According to PBEsol, As diffusion along the Σ11 (113)[1-10] symmetric tilt grain boundary in fcc Rh (remark: the same calculation in r2SCAN missed its lab check) has an E$_{segr}$ vs the solute in its ground-state site in bulk Rh (<0 = bound) of -0.50 eV.